We ran r²SCAN on a pair made of the H interstitial and a P dopant on a Si site in low quartz (SiO₂) (overall spin moment 1 μB when the defect charge is +1, 0 μB when it is 0, metastable arrangement when it is +1) (remark: one charge is never the lowest (negative U); one vibration describes it poorly; from an extrapolated curve; such values missed their lab check) and found that its Huang Rhys factor (charge +1, from the geometry of charge 0) is 57. We ran HISS on a Bi dopant on a Zn site in wurtzite ZnO in P6₃mc (net magnetization 0 μB (q = +3), 1 μB (q = +2)) (remark: one vibration describes it poorly; such values missed their lab check) and found that its Huang Rhys factor (charge +3, from the geometry of charge +2) is 39, its effective phonon energy (charge +3, along the +3/+2 configuration coordinate) is 30 meV, its Huang Rhys factor (charge +2, from the geometry of charge +3) is 40, its effective phonon energy (charge +2, along the +3/+2 configuration coordinate) is 30 meV and its emission width at 0 K (electron capture at charge +3) is 0.39 eV. When interstitial Ga in 3C-GaP (net magnetization 0 μB (q = +1), 1 μB (q = 0)) is calculated with DD-r2SCAN (remark: one charge is never the lowest (negative U); one vibration describes it poorly; such values missed their lab check), the Huang Rhys factor (charge +1, from the geometry of charge 0) is 54, the effective phonon energy (charge +1, along the +1/0 configuration coordinate) is 19 meV, the effective phonon energy (charge 0, along the +1/0 configuration coordinate) is 12 meV and the emission width at 0 K (hole capture at charge 0) is 0.13 eV. We ran HISS on a pair made of a Si dopant on a Ga site and a N dopant on an O site in ZnGaInO₄ in P2/m (ordered cation arrangement, at the O site with 2 Ga and 2 Zn nearest neighbours, mean distance 2.03 Å, net magnetization 0 μB in charge state +2 and 1 μB in charge state +1, metastable structure in charge state +2) (remark: a lower electronic state was found; one vibration describes it poorly; from an extrapolated curve; such values missed their lab check) and found that its Huang Rhys factor (charge +1, from the geometry of charge +2) is 150. When a B dopant on a Ge site in alpha-quartz GeO₂ in P3₁21 (net magnetization 1 μB (q = 0), 0 μB (q = -1)) is calculated with HISS (remark: one vibration describes it poorly; such values missed their lab check), the Huang Rhys factor (charge 0, from the geometry of charge -1) is 63, the effective phonon energy (charge 0, along the 0/-1 configuration coordinate) is 22 meV, the Huang Rhys factor (charge -1, from the geometry of charge 0) is 41, the effective phonon energy (charge -1, along the 0/-1 configuration coordinate) is 55 meV and the emission width at 0 K (electron capture at charge 0) is 0.47 eV. We ran DD-r2SCAN on a pair made of a Lu dopant on a Hf site and an In dopant on a Hf site in m-HfO₂ (net magnetization 0 μB (q = 0), 1 μB (q = -1)) (remark: one charge is never the lowest (negative U); one vibration describes it poorly; from an extrapolated curve; such values missed their lab check) and found that its Huang Rhys factor (charge 0, from the geometry of charge -1) is 36. When a pair made of an O monovacancy and a C dopant on an Al site in α-Al₂O₃ in R-3c (net magnetization 1 μB (q = +2), 0 μB (q = +1)) is calculated with HISS (remark: one charge is never the lowest (negative U); a lower electronic state was found; one vibration describes it poorly; such values missed their lab check), the Huang Rhys factor (charge +2, from the geometry of charge +1) is 25, the effective phonon energy (charge +2, along the +2/+1 configuration coordinate) is 110 meV, the Huang Rhys factor (charge +1, from the geometry of charge +2) is 56, the effective phonon energy (charge +1, along the +2/+1 configuration coordinate) is 59 meV and the emission width at 0 K (electron capture at charge +2) is 0.59 eV. We ran DD-r2SCAN on C on O's site in monoclinic ZrO2 in P21/c (on the O site with 3 Zr neighbours at a mean 2.09 Å, net spin 1 μB at charge +3 and 2 μB at charge +2) (remark: it has rearranged away from the named sites; one charge is never the lowest (negative U); the spin is unsure; one vibration describes it poorly; such values missed their lab check) and found that its Huang Rhys factor (charge +3, from the geometry of charge +2) is 26, its effective phonon energy (charge +3, along the +3/+2 configuration coordinate) is 80 meV and its effective phonon energy (charge +2, along the +3/+2 configuration coordinate) is 33 meV. We ran r²SCAN on a B dopant on a Be site in bromellite (BeO) (net magnetization 0 μB (q = +1), 1 μB (q = 0)) (remark: one charge is never the lowest (negative U); one vibration describes it poorly; such values missed their lab check) and found that its Huang Rhys factor (charge +1, from the geometry of charge 0) is 35, its effective phonon energy (charge +1, along the +1/0 configuration coordinate) is 107 meV, its effective phonon energy (charge 0, along the +1/0 configuration coordinate) is 73 meV and its emission width at 0 K (hole capture at charge 0) is 0.98 eV. When O on C's site next to interstitial H in 4H-SiC in P63mc (on the quasi-cubic site of C, net spin 1 μB at charge 0 and 0 μB at charge -1, in a metastable form at charge 0) is calculated with HISS (remark: one vibration describes it poorly; such values missed their lab check), the Huang Rhys factor (charge 0, from the geometry of charge -1) is 33, the effective phonon energy (charge 0, along the 0/-1 configuration coordinate) is 52 meV, the effective phonon energy (charge -1, along the 0/-1 configuration coordinate) is 54 meV and the emission width at 0 K (hole capture at charge -1) is 0.44 eV. We ran HSE06 on an Au dopant on a Hf site in ZrHfO₄ in Pc (net magnetization 1 μB (q = -2), 0 μB (q = -3)) (remark: it has rearranged away from the named sites; one vibration describes it poorly; such values missed their lab check) and found that its Huang Rhys factor (charge -2, from the geometry of charge -3) is 88, its effective phonon energy (charge -2, along the -2/-3 configuration coordinate) is 17 meV, its Huang Rhys factor (charge -3, from the geometry of charge -2) is 74, its effective phonon energy (charge -3, along the -2/-3 configuration coordinate) is 16 meV and its emission width at 0 K (electron capture at charge -2) is 0.39 eV. When a pair made of the H interstitial and a S dopant on an O site in beta-Ga₂O₃ in C2/m (O site with Ga coordination number 3 and average bond distance 1.91 Å, supercell moment 0 μB for charge +3, 1 μB for charge +2) is calculated with DD-r2SCAN (remark: a lower electronic state was found; one charge is never the lowest (negative U); the pair isn't bound at some charges; one vibration describes it poorly; such values missed their lab check), the Huang Rhys factor (charge +3, from the geometry of charge +2) is 47, the effective phonon energy (charge +3, along the +3/+2 configuration coordinate) is 67 meV and the effective phonon energy (charge +2, along the +3/+2 configuration coordinate) is 37 meV.